{"formula": "AlInSb2", "sg": "#160", "xc": "PBE", "remark": "doubtful: it includes the strain energy of another functional's geometry", "relative energy vs. the F-43m polymorph [meV atom⁻¹]": 0.13}
{"formula": "AlMo4Se8", "sg": "#160", "xc": "PBEsol", "remark": "doubtful: it includes the strain energy of another functional's geometry", "relative energy vs. the F-43m polymorph [meV atom⁻¹]": -2.95}
{"formula": "BiIn", "sg": "#166", "xc": "PET-OMat-S (machine-learned potential)", "relative energy vs. the F-43m polymorph [meV atom⁻¹]": 30.60}
{"formula": "CrVO4-type O4SiTi", "xc": "SevenNet-0 (machine-learned potential)", "relative energy vs. the F-43m polymorph [meV atom⁻¹]": 128.7}